Crystal; System; Method; Remark; Result
Rh(CH2CHCH2)(CO)* → Rh(CH2CHCH2)* + CO* on Rh(211); -; optB88-vdW//rev-vdW-DF2; "the same calculation in rev-vdW-DF2 missed its lab check; the saddle is mainly another motion than the bond's breaking"; activation energy from the adsorbed reactant 0.41 eV
*SiI3CH3 → *CH3 + *SiI3 on the Si-terminated (112) facet of tetragonal-phase MoSi2; -; optB88-vdW//rev-vdW-DF2; "the same calculation in rev-vdW-DF2 missed its lab check; the surface itself rearranges; only an estimate, as no saddle converged; further bonds break past the saddle"; "activation energy from the adsorbed reactant 0.35 eV; transition-state energy referenced to the vapor-phase reactant -0.54 eV"
decomposition of adsorbed CH3C(CH2)NC(CH2)N to adsorbed CH3CCH2 and adsorbed CH2C(N)N on Ni/Si-terminated NiSi(111); -; RPBE//rev-vdW-DF2; -; activation energy from the adsorbed reactant 1.30 eV
Ni(C2H5)Cl* → NiCl* + C2H5* on Ni(111); -; optB88-vdW//rev-vdW-DF2; the same calculation in rev-vdW-DF2 missed its lab check; activation energy from the adsorbed reactant 0.47 eV
the reaction C2H6* → C2H5* + H* on Al-terminated Al3Ti(110); -; rev-vdW-DF2; this method missed its lab check; "activation energy from the adsorbed reactant 1.60 eV; transition-state energy referenced to the vapor-phase reactant 1.40 eV"
reaction Al(N(CH3)2)(CH3)* → Al(CH3)* + N(CH3)2* on Mo(110); -; optB88-vdW//rev-vdW-DF2; the same calculation in rev-vdW-DF2 missed its lab check; activation energy from the adsorbed reactant 0.31 eV
the reaction cyclo[CH2CH2CH2CHCH]* → cyclo[CH2CH2CHCHCH]* + H* on Ir(111); -; RPBE//rev-vdW-DF2; -; "activation energy from the adsorbed reactant 0.59 eV; transition-state energy referenced to the vapor-phase reactant 0.41 eV"
H transfer to the surface, BH2OC(CF3)(CHC(CF3)(O))* → BHOC(CF3)(CHC(CF3)(O))* + H*, on Cu(111); -; optB88-vdW//rev-vdW-DF2; the same calculation in rev-vdW-DF2 missed its lab check; "activation energy from the adsorbed reactant 0.39 eV; transition-state energy referenced to the vapor-phase reactant 0.12 eV"
the reaction Si(CH3)2(OC(CH3)(CHC(CH3)(O)))* → Si(CH3)(OC(CH3)(CHC(CH3)(O)))* + CH3* on Co(0001); -; rev-vdW-DF2; this method missed its lab check; activation energy from the adsorbed reactant 0.53 eV
the reaction Al(CH3)2Cl* → Al(CH3)2* + Cl* on Al-terminated θ-CuAl2(001) precovered with 10.9 N per nm²; 1.46 nm² cell; optB88-vdW//rev-vdW-DF2; "the same calculation in rev-vdW-DF2 missed its lab check on clean surfaces' barriers; the surface itself rearranges; may include a further rebuilding of the surface"; "activation energy from the adsorbed reactant 0.87 eV; activation barrier for the back reaction starting from separately adsorbed products 0.12 eV"
reaction Al(N(CH3)2)2(dmap)* → Al(N(CH3)2)2* + dmap* on Al/Ni-terminated NiAl(110); dmap: 1-dimethylamino-2-propoxide; RPBE//rev-vdW-DF2; -; "activation energy from the adsorbed reactant 1.12 eV; transition-state energy referenced to the vapor-phase reactant 0.87 eV"
the reaction Al(CH3)* → Al* + CH3* on Al/Sc-terminated Al3Sc(111); -; optB88-vdW//rev-vdW-DF2; "the same calculation in rev-vdW-DF2 missed its lab check; a stray imaginary mode, so a lower structure may lie near"; activation energy from the adsorbed reactant 1.19 eV